{"compound": "cubic rubidium hexafluorogermanate", "method": "r2SCAN", "mean distance to the nearest neighbour [Å]": 2.080, "mean distance from the Ge site to its 6 nearest neighbours [Å]": 1.812}
{"compound": "sodium hexafluoroantimonate", "space_group": "#225", "system": "+3% uniaxial strain along [111], other dimensions held", "method": "r2SCAN", "mean distance to the nearest neighbour [Å]": 1.944}
{"compound": "LiGaAl", "space_group": "P63/mmc", "method": "PBEsol", "remark": "doubtful", "mean distance to the nearest neighbour [Å]": 2.667, "lattice constant a [Å]": 4.382, "mean distance from the Al site to its 7 nearest neighbours [Å]": 2.765}
{"compound": "ordered In0.5Ga0.5N", "space_group": "#160", "system": "+1% uniaxial strain along [0001], other dimensions held", "method": "PBEsol", "mean distance to the nearest neighbour [Å]": 2.000, "shortest distance from N to its first shell of neighbours [Å]": 1.932, "longest distance from N to its first shell of neighbours [Å]": 2.175}
{"compound": "AuPd2In", "space_group": "P-3m1", "system": "on the lattice of AuAg2In", "method": "PBEsol", "mean distance to the nearest neighbour [Å]": 2.867, "mean distance from the Pd site to its 12 nearest neighbours [Å]": 2.954}
{"compound": "CsCl-type GaIr", "system": "on the lattice of IrAl", "method": "PBEsol", "mean distance to the nearest neighbour [Å]": 2.588, "mean distance from the Ga site to its 8 nearest neighbours [Å]": 2.588}
{"compound": "intermetallic SrAl2", "space_group": "#227", "system": "on the lattice of LaAl2", "method": "PBEsol", "mean distance to the nearest neighbour [Å]": 3.014, "mean distance from the Sr site to its 16 nearest neighbours [Å]": 3.379}
{"compound": "intermetallic NbFe2Al", "space_group": "#225", "system": "on the lattice of NbRu2Al", "method": "PBEsol", "mean distance to the nearest neighbour [Å]": 2.652, "mean distance from the Fe site to its 8 nearest neighbours [Å]": 2.652}